First-principles data

Within G0W0@HSE06 with spin-orbit coupling, antimony arsenide (R-3m) (start: HSE06) is found to have a class margin from G₀W₀ quasiparticle energies of 0.39 eV, a signed inversion gap at the G0W0 level (negative when bands are inverted) of -1.97 eV and a persistent inversion energy in the single-shot GW approximation of -0.39 eV.